First-principles data

Task: estimate the r²SCAN result for a free-standing 0.76 nm thick (111) film of CoSi (P213) (12 atomic layers, unlike faces with the top one Co-terminated and cut 0.71 Å above the next Si layer, with 3 N atoms/nm² adsorbed in an ordered layer on the top face, 300 K, current along [10-1], by projection on atomic spheres) (remark: magnetic here, unlike the bulk, perhaps spuriously; functionals differ widely on its moments).
Answer: share of the ballistic conductance (layer 12 from the top, Si) 2.3 %

Task: estimate the optB88-vdW//rev-vdW-DF2 result for the reaction AlCl3* + CuI* → AlCl3I* + Cu* on Al/Cu-terminated θ-CuAl2(101) (remark: the same calculation in rev-vdW-DF2 missed its lab check; only an estimate, as no saddle converged; further bonds break past the saddle).
Answer: activation barrier from the separately adsorbed reactants 0.74 eV

Q: What does RPBE on rescaled r2SCAN geometries give for a free-standing [001] nanowire (d = 0.43 nm) of Al3Ti (I4/mmm) (D022 structure, 8 atoms per repeat, as Al6Ti2) (remark: not checked against measurements; partly reconstructed from the ideal cut)?
A: The excess energy over the bulk crystal (0 K) is 1.655 eV/atom and the excess energy per nominal surface area (0 K) is 1.78 J/m².

Task: estimate the HISS + transition-state theory with r2SCAN prefactors result for V_O in a-In2O3 (180-atom sample no. 1) (remark: a learned potential made the glass; not checked against measurements; corrected for the glass's own relaxation; a lower path may be missing).
Answer: activation energy of the defect's diffusivity (charge +2, 100 to 400 °C) 1.14 eV and log10 of the diffusivity's Arrhenius prefactor in cm²/s (charge +2, 100 to 400 °C) -0.8

Q: What does HSE06 on r2SCAN geometries give for an In atom (bonded to 4 O and 1 H; to 4 O without the defect; 1.87 Å from the defect) at an O vacancy holding one H (charge -1; as H on metal; the missing O was bonded to 2 In and 1 Zn; nearest metals In at 1.7 Å, Zn at 1.8 Å, In at 2.6 Å, Zn at 2.8 Å and In at 3.0 Å) in amorphous In-Zn-O with In:Zn = 1:5 (remark: such values missed their lab check, which had only other elements; a learned potential made the glass; it may ionize in a larger cell; metals trap two of the electrons, and in HSE06 such forms are almost never as stable as charge +1)?
A: The quadrupole coupling C_Q of ¹¹⁵In is 193 MHz.

Task: estimate the RPBE ΔSCF on r2SCAN+rVV10 geometries result for an F atom (bonded to Pt of the surface; F-surface Pt 2.03 Å) of reacted ClF3 (split into ClF (on Pt) and 2 × F (on Pt)) on clean Pt(111) (coverage 0.94 per nm²) (remark: not checked against measurements; other products may be lower).
Answer: core-level F 1s binding-energy shift (relative to F bonded to Cl in gaseous ClF3, a mean over 3 such atoms, after adding the adsorbate-free surface's work function) -5.44 eV

Task: estimate the r2SCAN+rVV10//rev-vdW-DF2 result for cyclo[CCHCHCHCH] adsorbed on Si-terminated NiSi2(111) precovered with 5.2 CH3 per nm² (1.15 nm² cell) (remark: the same calculation in rev-vdW-DF2 missed its lab check on clean surfaces).
Answer: formation energy (against CH4(g) and H2(g)) 6.68 eV and change in adsorption energy from the clean surface (positive if weaker) 0.47 eV

Task: estimate the r²SCAN result for the fluorine–magnesium complex (F_i–Mg_Si) in 4H-SiC (4H polytype, charge -1, C1 but nearly Cs symmetry, atom: the defect's F, with 1 C and 1 Mg as neighbours) (remark: the structure changed as it relaxed; further local modes may be missing).
Answer: on-site force constant (stiffest axis, with all other atoms held) 47.4 eV/Å², on-site force constant (middle axis, with all other atoms held) 3.90 eV/Å² and on-site force constant (softest axis, with all other atoms held) 1.05 eV/Å²

Q: What does LAK with a full core hole on r2SCAN geometries give for the mean spectrum of 8 random O atoms in amorphous Ga-Zn oxide (Ga:Zn = 1:2) (defect-free, quenched sample 4, 1 eV broadening, energy scale calibrated to ZnO's measured peak) (remark: such values missed their lab check; a learned potential made the glass)?
A: The onset of the O K-edge absorption (where the cross-section reaches 0.25 Mb) is 532.15 eV, the centroid of the O K-edge absorption (over 528 to 548 eV) is 538.68 eV and the peak energy of the O K-edge absorption (the only peak) is 534.8 eV.

Q: What does r2SCAN+rVV10 on r2SCAN geometries give for one impact of a neutral 25 eV Ar atom on Si(100)-(2×1)-Cl (one per dimer atom) with 6.8 F per nm² in place of Cl (incident along the normal, aimed at a point 0.1 Å from the highest Si atom, on a line that passes 0.59 Å from F 1.5 Å above the top and 0.10 Å from Si at the top, slab at 0 K, at the moment of the greatest force on the projectile) (remark: not checked against measurements; one trajectory, not a mean)?
A: The potential energy (relative to the slab at rest and the projectile far away) is 8.33 eV.

Q: What does r2SCAN+rVV10 give for the etch step (*N)SiF3 + CF4(g) → *N(CF3) + SiF4(g) (CF4 breaking the last Si-N back bond; once the site has reacted with 2 HF) on amorphous Si3N4 with 4.3 F and 4.3 NH per nm² (at the Si that starts bonded to F at 1.57, F at 1.58, F at 1.58 and N at 1.67 Å, whose 1.67 Å bond breaks, 1.16 nm² cell) (remark: a structure isn't fully relaxed; one patch of a glass that a learned potential made; one site of one small amorphous model; the surface is metastable, as it has a lower form)?
A: The change in the cell's outward dipole (at the transition state, from the surface before the step) is -0.06 e Å, the Hirshfeld charge of the reacting N atom (at the transition state) is -0.32 e, the Hirshfeld charge of the reacting Si atom (at the transition state) is 0.50 e, the Hirshfeld charge of the reacting C atom (at the transition state) is 0.40 e and the Hirshfeld charge of the reacting F atom (at the transition state) is -0.25 e.

Task: estimate the RPBE//rev-vdW-DF2 result for NH3 adsorbed on CH2CHCH2-precovered Mo(321) with 2.7 CH2CHCH2 per nm² (1.11 nm² cell) (remark: the same calculation in rev-vdW-DF2 missed its lab check on clean surfaces).
Answer: adsorption energy (negative if bound) -0.32 eV and change in adsorption energy from the clean surface (positive if weaker) 0.45 eV

Task: estimate the RPBE on rescaled r2SCAN geometries result for F bound to the Nb vacancy in Nb4N3 (I4/mmm) (the lowest of the inequivalent Nb sites) (remark: not checked against measurements; the lowest interstitial has a host atom off its site, which may take a high barrier to reach).
Answer: log10 of the vacancies per host atom needed to trap half of the F (100 °C) -24.5, log10 of the vacancies per host atom needed to trap half of the F (400 °C) -13.6 and log10 of the vacancies per host atom needed to trap half of the F (800 °C) -8.5

Q: What does G0W0@ωB97X-D3(BJ)//ωB97X-D3(BJ) give for gaseous Ti(NMe2)(OH)3 (name: (dimethylamido)trihydroxotitanium) (remark: not checked against measurements)?
A: The binding energy of occupied level 1 (counted from the highest, with levels of like energy grouped) is 8.7 eV, the binding energy of occupied level 2 (counted from the highest, with levels of like energy grouped) is 11.0 eV, the binding energy of occupied level 3 (counted from the highest, with levels of like energy grouped) is 11.4 eV, the binding energy of occupied level 4 (counted from the highest, with levels of like energy grouped) is 11.5 eV, the binding energy of occupied level 5 (counted from the highest, with levels of like energy grouped) is 11.8 eV and the binding energy of occupied level 6 (counted from the highest, with levels of like energy grouped) is 12.2 eV.

Task: estimate the HSE06 result for the titanium–aluminum complex (Ti_Hf–Al_Hf) in ferroelectric orthorhombic HfO2 (charge 0, spin 1/2, about C1 symmetry, nucleus: Hf with 7 O at 2.05 to 2.29 Å, 3.57 Å from the atom with the most spin) (remark: a lower, rearranged state exists; the electron may be partly the host's own; the isotropic part lacks core polarization).
Answer: principal ¹⁷⁷Hf hyperfine value (smallest in size) -6.88 MHz, principal ¹⁷⁷Hf hyperfine value (middle in size) -7.88 MHz and principal ¹⁷⁷Hf hyperfine value (largest in size) -7.98 MHz

Q: What does RPBE give for Ru (P63/mmc) (in shear on (11-22) along [-1-123], other stresses relaxed) (remark: past the first instability in r2SCAN)?
A: The true shear stress (at 10.5% shear strain) is 19.0 GPa, the true shear stress (at 12.2% shear strain) is 20.8 GPa, the true shear stress (at 14% shear strain) is 21.9 GPa, the true shear stress (at 15.1% shear strain) is 22.1 GPa, the true shear stress (at 16.3% shear strain) is 21.9 GPa and the true shear stress (at 17.5% shear strain) is 21.1 GPa.

Q: What does ωB97M-V//ωB97X-D3(BJ) give for gaseous Fe(CO)3(thf) (name: tricarbonyl(tetrahydrofuran)iron) (remark: not checked against measurements; a ground state's spin is unsure)?
A: The adiabatic ionization energy is 5.82 eV.

Task: estimate the HSE06 on r2SCAN+rVV10 geometries result for polar o-HfO2 co-doped on the cation sublattice with Y (6.25%) and Ta (6.25%) (clamped to the polar phase's (001) plane at 0% biaxial strain, in its own lowest orientation, one quasi-random Hf28Y2Ta2O64 cell) (remark: not checked against measurements).
Answer: computed band gap (counting any defect levels) 5.39 eV

Task: estimate the HSE06 result for substitutional N on an O site near the amorphous SiO2/amorphous InGaZnO4 interface (6.5 Å into the amorphous InGaZnO4 from interface 1) (remark: one site in one model; includes a wider rearrangement of the stack; a lower state of another sort isn't counted; an unsure charge correction; this method missed its lab check).
Answer: transition level above valence band of amorphous InGaZnO4 (+5/+4) 1.61 eV

Q: What does GGA-PBEsol give for one niobium atom adsorbed on a 1T-phase SnS2 monolayer (remark: the same calculation in r2SCAN+rVV10 missed its lab check on barriers)?
A: The hopping diffusion barrier in the easiest direction is 1.045 eV.

Q: What does B3LYP-D4/C-PCM give for the third transition state in the aqueous cleavage of the Si-O bond of Si(C(CH3)3)(OH)2-OSiH3 (a cluster model of a low-k film or a silane's monolayer) by HF (3 further explicit waters, etchant at 1 mol/L, associative path; at this point: Si-O breaks)?
A: The Si-O distance (bond to the leaving group) is 2.322 Å and the magnitude of the imaginary frequency is 125 cm-1.

Q: What does rev-vdW-DF2//r2SCAN+rVV10 give for the ligand transfer F* + Ga(CH3)3 → CH3* + GaF(CH3)2, which hands CH3 to a top Hf atom (originally bonded to 6 F) on HfF4 (amorphous) (1.39 nm² cell) (remark: r2SCAN+rVV10 missed its lab check on barriers; a higher saddle may lie on the way; one site of one small amorphous model)?
A: The activation barrier (from the adsorbed state) is 0.04 eV, the transition-state energy (relative to the separated reactants) is -0.66 eV and the reverse barrier (from the adsorbed products) is 0.04 eV.

Task: estimate the r2SCAN+rVV10 result for a single CuInP2S6-type layer of AgBiP2S6 (relaxed from a polar start, dipole pointing up) (remark: not checked against measurements; it has no polar well).
Answer: valence band maximum relative to the vacuum above (at K) -6.291 eV and conduction band minimum relative to the vacuum above (at K) -4.063 eV

Task: estimate the optB88-vdW//rev-vdW-DF2 result for Ir(CH2CCH2)* → Ir* + CH2CCH2* on the Si-terminated IrSi(011) surface (b < a < c setting) with 16.5 Si nm⁻² preadsorbed (1.57 nm² cell) (remark: the same calculation in rev-vdW-DF2 missed its lab check on clean surfaces' barriers; the surface itself rearranges; the barrier may be too low, as DFT didn't follow the whole path).
Answer: activation barrier from the adsorbed reactant 0.87 eV, reverse activation barrier from the separately adsorbed products 2.58 eV and energy of the transition state less that on the clean surface, both relative to the gas -1.36 eV